DFT results

[r2SCAN] IrPtSn4 (P4/mmm): magnetic moment per atom = 0.00 Bohr magnetons per atom
[r²SCAN+rVV10] Hg2BeBr2Cl2 (C2): magnetic moment per atom = 0.00 Bohr magnetons per atom
[r2SCAN] Sr7Ir4O15 (R32): magnetic moment per atom = 0.00 Bohr magnetons per atom
[r2SCAN] Cs3ScAs2 (Ibam): magnetic moment per atom = 0.00 Bohr magnetons per atom
[r2SCAN] HgCdZn2Ti9N8 (P2/m): magnetic moment per atom = 0.00 Bohr magnetons per atom
[r²SCAN+rVV10] ZrRh2SnSb2 (P-4m2): magnetic moment per atom = 0.00 Bohr magnetons per atom
[r²SCAN+rVV10] Mg3GeTe (R-3m): magnetic moment per atom = 0.00 Bohr magnetons per atom
[r²SCAN+rVV10] Rb2PtGe2 (P-1): magnetic moment per atom = 0.00 Bohr magnetons per atom
[r2SCAN] NaMgZnBeScSe5 (Pm): magnetic moment per atom = 0.00 Bohr magnetons per atom
[r2SCAN] BiMgNbO6 (P-42_1m): magnetic moment per atom = 0.00 Bohr magnetons per atom
[r2SCAN] Ta2Cr3Os (P6_3/mmc): magnetic moment per atom = 0.00 Bohr magnetons per atom
[r2SCAN] NbGaGe (Cmcm): magnetic moment per atom = 0.00 Bohr magnetons per atom
[r2SCAN] BaHfGe3O9 (P321): magnetic moment per atom = 0.00 Bohr magnetons per atom
[r2SCAN] La2Tl (Pnma): magnetic moment per atom = 0.33 Bohr magnetons per atom
[r2SCAN] Ba15Sc16Ir4O45 (P1): magnetic moment per atom = 0.00 Bohr magnetons per atom
[r2SCAN] TlAg2Se2 (I4/mmm): magnetic moment per atom = 0.00 Bohr magnetons per atom